Within r2SCAN meta-GGA, tetragonal Mn3Ni (P-4m2) (remark: the magnetic order is undecided) is found to have a magnetic moment per atom of 0.00 Bohr magnetons per atom.

hexagonal Tm3NiRhIn4 (P-6) was studied in r²SCAN+rVV10 (remark: 4f moments left out), where its magnetic moment per atom equals 0.00 Bohr magnetons per atom.

Within r2SCAN meta-GGA, tetragonal CeIr2P2 (P4/nmm) is found to have a magnetic moment per atom of 0.00 Bohr magnetons per atom.

Within HSE06 hybrid DFT, tetragonal AgAlBr4 (silver tetrabromoaluminate) (P-42c) is found to have a magnetic moment per atom of 0.00 Bohr magnetons per atom.

Within HSE06 hybrid DFT, monoclinic Cu2CdSnTeSe3 (Cm) is found to have a magnetic moment per atom of 0.00 Bohr magnetons per atom.

tetragonal TmMgSn (I4/mmm) was studied in r2SCAN meta-GGA (remark: 4f moments left out), where its magnetic moment per atom equals 0.00 Bohr magnetons per atom.

Within r2SCAN meta-GGA, monoclinic HfTi5C4 (C2/m) is found to have a magnetic moment per atom of 0.00 Bohr magnetons per atom.

orthorhombic SbF3 (antimony trifluoride) (Ama2) was studied in r²SCAN+D4, where its magnetic moment per atom equals 0.00 Bohr magnetons per atom.

Within r²SCAN+rVV10, tetragonal LaHfRh (P4/nmm) is found to have a magnetic moment per atom of 0.00 Bohr magnetons per atom.

Within r²SCAN+rVV10, Ca2SiSe4 (Pnma) is found to have a magnetic moment per atom of 0.00 Bohr magnetons per atom.

Within r2SCAN meta-GGA, cubic NiMn2Te4 (Fd-3m) is found to have a magnetic moment per atom of 0.89 Bohr magnetons per atom.

Within r2SCAN meta-GGA, orthorhombic In2Ti2O7 (Pnma) is found to have a magnetic moment per atom of 0.00 Bohr magnetons per atom.

Within HSE06 hybrid DFT, Sm2ScTaO7 (Imma) (remark: 4f moments left out) is found to have a magnetic moment per atom of 0.00 Bohr magnetons per atom.

Within HSEsol, orthorhombic Ba4In6O13 (Iba2) is found to have a magnetic moment per atom of 0.00 Bohr magnetons per atom.

Within r2SCAN meta-GGA, LiRuO2 (C2/m) is found to have a magnetic moment per atom of 0.00 Bohr magnetons per atom.

orthorhombic Ca2In2S5 (Pnma) was studied in r2SCAN meta-GGA, where its magnetic moment per atom equals 0.00 Bohr magnetons per atom.

tetragonal Ca4Sb2Te (I-42d) was studied in r2SCAN meta-GGA, where its magnetic moment per atom equals 0.00 Bohr magnetons per atom.

Within r2SCAN meta-GGA, monoclinic YCuW2O8 (P2/c) is found to have a magnetic moment per atom of 0.00 Bohr magnetons per atom.

Ca2La2MgTi3O12 (P1) was studied in r2SCAN meta-GGA, where its magnetic moment per atom equals 0.00 Bohr magnetons per atom.

trigonal MgSiTeO6 (P-31c) was studied in r2SCAN meta-GGA, where its magnetic moment per atom equals 0.00 Bohr magnetons per atom.

Within r²SCAN+rVV10, monoclinic Na2Al2Te3S (C2) is found to have a magnetic moment per atom of 0.00 Bohr magnetons per atom.

LaIr (P63/mmc) was studied in optB86b-vdW, where its magnetic moment per atom equals 0.00 Bohr magnetons per atom.

Within r²SCAN+rVV10, Sr8PdN4 (R-3m) is found to have a magnetic moment per atom of 0.00 Bohr magnetons per atom.

Within r²SCAN+rVV10, monoclinic NaSi2P3 (Cc) is found to have a magnetic moment per atom of 0.00 Bohr magnetons per atom.